DFT results

PBEsol run on interstitial F at the Σ11 (113)[1-10] symmetric tilt grain boundary in fluorite CoSi2, areal solute density 1.07 atoms/nm² (remark: not checked against measurements) finished: energy of segregation from the same kind of site in bulk CoSi2 to the most stable site (negative if bound) = -2.86 eV